gallium nitride (GaN), nitrogen-site oxygen paired with gallium-site lithium, M_tot = 1 μ_B at q = 0, M_tot = 0 μ_B at q = -1
functional: HSE06 + one-dimensional multiphonon theory
remark: from an extrapolated curve; near or past the s-wave limit, so it only shows fast capture; such values missed their lab check badly, and real capture can be far faster
hole capture cross-section σp at 300 K via direct multiphonon emission, defect charge q = -1 before capture: 3.6e-14 cm²
hole capture cross-section σp at 150 K via direct multiphonon emission, defect charge q = -1 before capture: 7.3e-14 cm²
hole capture cross-section σp at 450 K via direct multiphonon emission, defect charge q = -1 before capture: 2.3e-14 cm²
Cp (300 K, direct multiphonon capture, defect charge q = -1 before capture): 3.6e-07 cm³/s
local Arrhenius activation energy of the cross-section for capturing a hole at charge -1, near 300 K: -0.03 eV

SiMe3Cl adsorbed on GaAs(110), with one OH on each top Ga and one H on each top As, molecularly adsorbed at 0.74 per nm²
functional: r2SCAN+rVV10
remark: not checked against measurements; the surface is metastable, as it has a lower form; at best metastable, as a reacted form is lower in r2SCAN+rVV10
Ead (negative values indicate attraction to the surface): -0.52 eV

single O vacancy in the near-interface region of an amorphous Al2O3/(-201)-oriented β-Ga2O3 structure, 3.4 Å from interface 1 in a-Al2O3, coordinated by 3 Al
functional: TASK
remark: one site in one model; a metastable level in HSE06; a lower structure may be missing; the same calculation in HSE06 missed its lab check
ε(+2/+1) above the β-Ga2O3 valence band maximum: 3.85 eV

(0001) face of bare cobalt, ordered monolayer of the alkyne C12H5F17 (R-C≡CH → RCC* + ½ H2, R = 1H,1H,2H,2H-perfluorodecyl)
functional: rev-vdW-DF2
remark: not checked against measurements; a small difference, which magnifies errors
differential reaction energy per molecule from 2.72 to 3.17 molecules/nm² (negative = favorable): -2.8 eV
differential reaction energy per molecule from 3.17 to 3.81 molecules/nm² (negative = favorable): -2.4 eV

Ni(CH2CHCH2)2 on the Ni-terminated (100) surface of δ-Ni2Si (axes b < a < c) bearing 7.6 H atoms per nm², 1.05 nm² of surface per periodic cell
functional: rev-vdW-DF2
remark: this method missed its lab check on clean surfaces; it binds differently on the clean surface
weakening of adsorption relative to the clean surface (positive if weaker): 0.67 eV

hydroxylated m-HfO2(001) slab with 7.6 bridge-bonded OH per nm² of surface, N atom (in C2H6HfN; bonded to 2 C and Hf) of the adsorbed product of the step O-H* + (O)2Hf(NMe2)2* → (O)3Hf(NMe2)* + HNMe2 (earlier: Hf(NMe2)4 binds at O-H and loses NMe2 as HNMe2, then the grafted group loses NMe2 as HNMe2 to another O-H), adsorption density 0.95 nm⁻²
functional: PBEsol ΔSCF on r2SCAN+rVV10 geometries
remark: not checked against measurements; the product may have lower forms
N 1s binding energy shift relative to N bonded to 2 C and one Hf in gas-phase TDMAH: -0.65 eV

titanium nitride (TiN) in No. 225, vacancy-mediated migration of antimony, on the Ti sublattice, in a pair with one Ti vacancy
functional: RPBE on r2SCAN geometries
remark: not checked against measurements; activation energies built on it missed their lab check
migration barrier in all three dimensions: 3.38 eV
highest transition-state energy among the impurity hops, referenced to the ground-state impurity–vacancy complex: 2.35 eV

ZrO2:Pr (Pca2₁, 6.25% cation-site substitution, 1.56% of O sites vacant for charge balance), cell relaxed to zero stress, single Zr30Pr2O63 SQS, all units switched together via the tetragonal structure
functional: r²SCAN
remark: not checked against measurements
switching barrier Eb: 41.8 meV per formula unit
energy of the switched state referenced to the as-built state, dopants staying on the same sites: 31.9 meV per formula unit
Ps = ΔP/2 along the c axis: 44.7 μC/cm²